First-principles data

transition state of carbon in-diffusion at the (100) surface of molybdenum, 1.3 C atoms/nm², between its most stable site on the surface and that up to 2.15 Å deep by rev-vdW-DF2 => maximum displacement of the host atoms 1.05 Å, elastic energy of the host crystal 2.37 eV
H adsorbed on Cu(100), the most weakly bound atom of an adsorbed layer of 15.4 H atoms/nm² (9 per cell), with the others left on the surface, most stable site by rev-vdW-DF2 => Δr_max of the host atoms (due to all H in the cell) 0.21 Å, E_strain of the host lattice (whole cell, due to all H atoms) 0.55 eV
hydrogen atom adsorbed on the Si termination of PtSi(011), axes b < a < c, the most weakly bound atom of an adsorbed layer of 10.1 H atoms/nm² (8 per cell), with the others left on the surface, most stable site by rev-vdW-DF2 (remark: metastable, as a structure with two adatoms bonded lies lower) => Δr_max of the host atoms (due to all H in the cell) 0.16 Å, E_strain of the host lattice (whole cell, due to all H atoms) 0.39 eV
the transition state for diffusion of N into the stepped Rh(211) surface, the most weakly bound atom of an adsorbed layer of 5.6 N atoms/nm² (4 per cell), with the others left on the surface, between its most stable site up to 2.15 Å deep and that 2.15 to 4.3 Å deep by rev-vdW-DF2 => Δr_max of the host atoms (due to all N in the cell) 0.48 Å, E_strain of the host lattice (whole cell, due to all N atoms) 1.86 eV
interstitial hydrogen just below the scandium-terminated (010) surface of ScSi, axes c < a < b, the most weakly bound atom of an adsorbed layer of 10.3 H atoms/nm² (6 per cell), with the others left on the surface, most stable site up to 2.15 Å deep by rev-vdW-DF2 => Δr_max of the host atoms (due to all H in the cell) 0.30 Å, E_strain of the host lattice (whole cell, due to all H atoms) 0.89 eV
subsurface N interstitial in Al-terminated γ-TiAl(110), indices of the four-atom cell, 1.5 N atoms/nm², most stable site 2.15 to 5 Å deep by rev-vdW-DF2 => maximum displacement of the host atoms 0.10 Å, elastic energy of the host crystal 0.14 eV
subsurface interstitial F under the Ru/Si-terminated CsCl-type RuSi(110) surface, the most weakly bound atom of an adsorbed layer of 5.5 F atoms/nm² (4 per cell), with the others left on the surface, most stable site 2.15 to 4.3 Å deep by rev-vdW-DF2 (remark: a host atom moved far off its site; metastable, as a structure with a displaced host atom lies lower) => Δr_max of the host atoms (due to all F in the cell) 1.33 Å, E_strain of the host lattice (whole cell, due to all F atoms) 4.53 eV
subsurface N_i in CuAl2(001) (θ phase, Al termination), the most weakly bound atom of an adsorbed layer of 5.5 N atoms/nm² (4 per cell), with the others left on the surface, most stable site 2.15 to 5 Å deep by rev-vdW-DF2 => Δr_max of the host atoms (due to all N in the cell) 0.86 Å, E_strain of the host lattice (whole cell, due to all N atoms) 1.25 eV
interstitial nitrogen just below the aluminum-terminated (110) surface of Al3Ti, the most weakly bound atom of an adsorbed layer of 5.7 N atoms/nm² (4 per cell), with the others left on the surface, most stable site 2.15 to 5 Å deep by rev-vdW-DF2 => Δr_max of the host atoms (due to all N in the cell) 0.63 Å, E_strain of the host lattice (whole cell, due to all N atoms) 1.85 eV